Calculated properties

Compound & System & Theory & Remark & Result \\
\hline
low-cristobalite SiO$_2$ (101) facet terminated by single silanols at 4.9/nm² & surface O atom (bonded to H and Si, and to Y of the adsorbate; donating an H bond to Cl; 0.1 Å above the adsorbate-free surface's top heavy atom) beside the adsorbed product of the step Y-O-H* + HfCl4 → Y-O-HfCl3* + HCl (earlier: YCp3 binds at O-H and loses Cp as CpH, then H2O replaces the grafted group's Cp with OH, releasing CpH (twice)), areal coverage of 0.61 per square nanometer & r2SCAN+rVV10 & one OH had gained or lost an atom beforehand, which the equation doesn't show; the product may have lower forms & oxygen–hydrogen bond length 0.97 Å; oxygen–silicon bond length 1.65 Å; O–Y bond length to the adsorbate 2.58 Å; d(H···Cl) of the donated H-bond 2.36 Å \\
amorphous HfO$_2$ with 6.7 OH groups/nm² & O atom (bonded to H and C, and to Hf of the surface; donating an H bond to O) of intact adsorbed MeOH, areal coverage of 0.84 per square nanometer & r2SCAN+rVV10 & one small patch, and a learned potential made the glass & oxygen–hydrogen bond length 1.00 Å; oxygen–carbon bond length 1.43 Å; d(O–Hf_surf) 2.29 Å; d(H···O) of the donated H-bond 1.69 Å; vertical offset Δz from the highest non-H atom of the pre-adsorption surface -0.9 Å \\
clean α-Al$_2$O$_3$(0001) & O atom (bonded to H and O; donating an H bond to O) of intact adsorbed H2O2, areal coverage of 0.73 per square nanometer & r2SCAN+rVV10 & - & oxygen–hydrogen bond length 1.00 Å; bond distance R(O–O) 1.46 Å; d(H···O) of the donated H-bond 1.72 Å; vertical offset Δz from the highest non-H atom of the pre-adsorption surface 2.4 Å \\
clean RuAl(110) & O atom (bonded to H and C, and to Ru of the surface) of intact adsorbed EtCOOH, areal coverage of 1.00 per square nanometer & r2SCAN+rVV10 & - & oxygen–hydrogen bond length 0.97 Å; oxygen–carbon bond length 1.45 Å; d(O–Ru_surf) 2.22 Å; vertical offset Δz from the highest non-H atom of the pre-adsorption surface 2.1 Å \\
clean Mo(110) & O atom (bonded to H, and to 3 Mo of the surface) of intact adsorbed OH, areal coverage of 0.89 per square nanometer & r2SCAN+rVV10 & - & oxygen–hydrogen bond length 0.96 Å; shortest O–Mo bond length to the surface 2.14 Å; longest O–Mo bond length to the surface 2.22 Å; vertical offset Δz from the highest non-H atom of the pre-adsorption surface 1.4 Å \\
(2×1)-reconstructed Si(100) surface with one Si–OH and one Si–H per dimer, all Si–OH on the same side of the row & surface O atom (bonded to H and Si, and to Al of the adsorbate; donating an H bond to O; level with the adsorbate-free surface's top heavy atom) beside intact adsorbed AlMe2(OiPr), areal coverage of 0.85 per square nanometer & r2SCAN+rVV10 & - & oxygen–hydrogen bond length 0.98 Å; oxygen–silicon bond length 1.73 Å; O–Al bond length to the adsorbate 1.94 Å; d(H···O) of the donated H-bond 2.04 Å \\
Ir(111), with a quarter layer of O in fcc hollows (2×2) & O atom (bonded to H and O; donating an H bond to O) of intact adsorbed H2O2, coverage 0.98 per nm² & r2SCAN+rVV10 & at best metastable, as a reacted form is lower & oxygen–hydrogen bond length 0.98 Å; bond distance R(O–O) 1.46 Å; d(H···O) of the donated H-bond 1.86 Å; vertical offset Δz from the highest non-H atom of the pre-adsorption surface 1.9 Å \\
($\bar{1}$11)-oriented monoclinic ZrO$_2$ after surface hydroxylation (4.5 × 10¹⁴ OH/cm² in bridging sites) & surface O atom (bonded to H and 2 Zr, and to Hf of the adsorbate; 0.2 Å below the adsorbate-free surface's top heavy atom) beside the adsorbed product of the step O-HfCl3* + H2O → O-HfCl2(OH)* + HCl (earlier: HfCl4 binds at O-H and loses Cl as HCl), areal coverage of 0.75 per square nanometer & r2SCAN+rVV10 & the product may have lower forms & oxygen–hydrogen bond length 0.97 Å; minimum O–Zr bond length 2.30 Å; longest O–Zr bond length 2.43 Å; O–Hf bond length to the adsorbate 2.24 Å \\
clean TiN(100) & O atom (bonded to H and C, and to Ti of the surface) of intact adsorbed tBuCOOH, areal coverage of 0.86 per square nanometer & r2SCAN+rVV10 & at best metastable, as a reacted form is lower & oxygen–hydrogen bond length 0.97 Å; oxygen–carbon bond length 1.56 Å; d(O–Ti_surf) 2.13 Å; vertical offset Δz from the highest non-H atom of the pre-adsorption surface 2.0 Å \\